Simulation summary

Calculations on a pair made of the hydrogen interstitial and nitrogen on the boron site (H(i)–N(B)) in h-boron nitride in P63/mmc (at the measured lattice, charge 0, spin 1/2, about Cs symmetry, nucleus: B with 3 N at 1.42 to 1.46 Å, 2.92 Å from the atom with the most spin, mean of 2 alike) with HSE06 yield a boron-11 quadrupole coupling constant (QCC) of 3.75 MHz, a nuclear quadrupole coupling asymmetry η of 0.07, a site spin magnetisation (Voronoi-cell integration) of 0.005 electrons and a p-projected spin magnetization within the atom's PAW sphere of 0.003 electrons.